Simulation summary

compound; space group; method; result
ScVAsSe2; P2_1/m, no. 11; r2SCAN+rVV10; formation energy per atom -1.28 eV atom⁻¹
CaTi5Ag; R3m, no. 160; r2SCAN; calculated band gap 0.00 eV